With DFT-r2SCAN, we obtain for NbCu (space group P63/mmc) a volume of 16.3 Å³/atom.
With DFT-PBEsol, we obtain for Cu3In2GaO6 (space group C2/m) a volume of 12.7 Å³/atom.